trigonal Ni2TeO6 [P312] by DFT (r2SCAN) → largest atomic moment 1.60 μB, magnetisation 0.00 T, lead of parallel spins over the best other order -7 meV per magnetic atom